La1 N4 P1 Zn2 (I-42m), (100) facet, terminated by 2 N over LaZn2P by r²SCAN -> filled surface states above valence top 0.53 eV, empty surface states below conduction bottom 0.60 eV, tensile surface stress averaged over directions 3.2 N/m
orthorhombic YF3, Br_{i} migration, q = +1 by HSE06 -> migration barrier (along [0 1 0]) 1.04 eV
C1 Cu1 Li1 O3 (P2_1/c), promethium on the copper site by r2SCAN with HSE06 band edges (remark: further charges may be stable; 4f levels left out) -> transition level above valence band (+2/+1) 1.25 eV, transition level below conduction band (+2/+1) 2.32 eV, transition level above valence band (+1/0) 1.31 eV, transition level below conduction band (+1/0) 2.26 eV
orthorhombic-I ZrO2 (Pbca), (001) surface, ending in O over O and Zr, from the bulk band edges by HSE06 -> ionization potential 8.9 eV
Pd1 Ti4 V1 (C2/m), neutral vacant titanium site, 4i site at (0.34, 0, 0.67), Ti-rich conditions by r²SCAN (remark: ends as V on Ti's site beside a vacancy of V) -> unrelaxed formation energy 2.75 eV, change of net moment 3.3 μB
La2 O6 Rh1 Sc1 (P2_1/c), (10-1) facet, terminated by 2 O over O, from the bulk band edges by r²SCAN -> electron affinity 2.4 eV
Ni0.233Fe0.767Al (Pm-3m), random alloy by r²SCAN (remark: The cell didn't keep the structure that is given, since it was strained by 5%, so its values are those of a distorted form) -> mixing energy 0.2 meV/atom, interaction parameter 0.002 eV per shared site, density 5.64 g/cm³, volume above Vegard's law -0.9 %
Cd1 Se1 Te1 Zn1 (R3m), (01-18) facet, terminated by CdSe over ZnTe, from the bulk band edges by HSE06 -> ionization potential 6.0 eV
Al2 In1 P3 (Cc), (101) facet, terminated by P over InAl2P, from the bulk band edges by HSE06 -> ionization potential 6.0 eV
wurtzite AlN, pair made of lithium on the aluminum site and sulfur on the nitrogen site by PBE0 -> binding energy (positive if they attract) (Li_Al(+1) + S_N(+1) → Li_Al–S_N(+2)) 1.15 eV, binding energy (positive if they attract) (Li_Al(0) + S_N(+1) → Li_Al–S_N(+1)) 1.21 eV, binding energy (positive if they attract) (Li_Al(-1) + S_N(+1) → Li_Al–S_N(0)) 1.47 eV, binding energy (positive if they attract) (Li_Al(-2) + S_N(+1) → Li_Al–S_N(-1)) 1.97 eV
Sr2BiScO6 (P21/c), Mg on Sc's site by r2SCAN with HSE06 band edges (remark: further charges may be stable) -> zero phonon line (electron capture at charge 0) 2.85 eV, relaxation energy (electron capture at charge 0) 0.93 eV, mean phonon energy (electron capture at charge 0) 52 meV, lower bound on the Huang Rhys factor (electron capture at charge 0) 17.9, classical barrier to nonradiative capture (electron capture at charge 0) 1.00 eV, emission peak if radiative (electron capture at charge 0) 1.92 eV
YCuIn (P-62m), (0001) surface, ending in Cu2In3 over Y3Cu by r²SCAN -> work function 4.3 eV
Al2 Ge1 Se1 (I-42d), vacant selenium site by r2SCAN with HSE06 band edges (remark: further charges may be stable) -> zero phonon line (electron capture at charge +2) 1.07 eV, relaxation energy (electron capture at charge +2) 0.35 eV, mean phonon energy (electron capture at charge +2) 15 meV, lower bound on the Huang Rhys factor (electron capture at charge +2) 22.7, classical barrier to nonradiative capture (electron capture at charge +2) 0.38 eV, emission peak if radiative (electron capture at charge +2) 0.73 eV
(Y0.375La0.625)2O3 (Ia-3), random-alloy phase by r²SCAN -> formation energy -3.7 eV/atom
S3 Si1 Sn1 (P2_1/c) by r2SCAN+rVV10 -> layer electron affinity 3.47 eV, layer thickness between outermost nuclei 7.00 Å, layer spacing in the crystal 6.97 Å, shortest contact between layers 3.58 Å
Co2 S6 Ta9 (P-62m), isolated Si solute atom by r²SCAN (remark: it replaces Co) -> heat of solution at saturation 0.17 eV, change of volume 0.9 Å³ per solute atom